{"compound": "Ag4Hg3Sn2Se9", "space_group": "P1", "method": "r2SCAN+rVV10", "incompressibility [GPa]": 35}
{"compound": "BaAl4", "space_group": "I4/mmm", "method": "PBEsol", "incompressibility [GPa]": 55}
{"compound": "Li4Fe3GaO8", "space_group": "P-4m2", "method": "r2SCAN+U", "incompressibility [GPa]": 141}
{"compound": "GeSi7", "space_group": "P-43m", "method": "r²SCAN", "incompressibility [GPa]": 94}
{"compound": "CAsON2S2F5", "space_group": "P21/c", "method": "r²SCAN", "incompressibility [GPa]": 10}
{"compound": "ZrV6P4", "space_group": "P-6m2", "method": "r²SCAN", "incompressibility [GPa]": 180}
{"compound": "TlNi2S2", "space_group": "I4/mmm", "method": "r²SCAN", "incompressibility [GPa]": 52}
{"compound": "GdFeB4", "space_group": "Pbam", "method": "r²SCAN", "incompressibility [GPa]": 192}